First-principles data

At the SevenNet-0 (machine-learned potential) level, Cs2Rb2HFBr2 (space group P2/m, monoclinic) (remark: doubtful: the cell and its end members may not have kept one structure) shows an alloy formation enthalpy from the P2/m parent compounds Rb4HFBr2 and Cs4HFBr2 of 11.15 meV per atom.
According to r²SCAN, Nb4VCrC2N4 (space group Cm, monoclinic) ((100)-plane biaxial strain: +3%) has a d_max from Cr to its first coordination shell of 2.220 angstrom and a perpendicular strain ε_⊥ along the (100) normal of -1.755 %.